monoclinic scandium aluminum gallium oxide Sc2AlGaO6 in Cm | DFT (PBEsol) (remark: doubtful) | hole effective mass mh* harmonically averaged over directions 1.833 m0
monoclinic indium gallium aluminum oxide In2GaAlO6 in Cm | DFT (PBEsol) (remark: doubtful: two programs disagree under PBEsol) | hole effective mass mh* harmonically averaged over directions 2.619 m0